AlPt<sub>2</sub>CaSi (P4/nmm), (100)-oriented surface, t<sub>film</sub> = 12.4 Å by hybrid DFT (HSE06) -> density of electronic states g(E) within roughly 0.2 eV on either side of the Fermi level 0.397 states/eV per atom
Pt2SeS (P4/mmm) by DFT (LDA) (remark: doubtful: it includes the strain energy of another functional's geometry) -> mixing energy relative to PtS and PtSe in the Fm-3m structure 36.56 meV atom⁻¹